When the gas-phase abstraction WH2Cp2 + CH3 → WHCp2 + CH4 is calculated with ωB97M-V//ωB97X-D3(BJ), the Eckart tunneling factor at the highest transition state (100 °C) is 1.1, the Eckart tunneling factor at the highest transition state (200 °C) is 1, the Eckart tunneling factor at the highest transition state (300 °C) is 1 and the Eckart tunneling factor at the highest transition state (400 °C) is 1.